## Hg₅PbSe₆ [C2/m, monoclinic]
DFT (r2SCAN) results
lowest ω_opt(Γ) (< 0 if imaginary): -37.74 cm^-1

## Li₂SiO₃ (lithium metasilicate) [Cmc2₁, orthorhombic]
DFT-PBEsol results
lowest ω_opt(Γ) (< 0 if imaginary): 202.4 cm^-1
mean clamped-ion dielectric constant: 2.722
zero-frequency electronic refractive index (directional average): 1.650
measured: refractive index = 1.584 (at 589 nm, least principal value)